Formula; Space group; System; Functional; Remark; Surface energy [J m-2]
hexagonal Mg1 Y1 Zn1 (10-10) surface; P-62m, hexagonal; film 12.9 angstroms in thickness; vdW-DF-cx; doubtful: it includes the strain energy of another functional's geometry; 1.6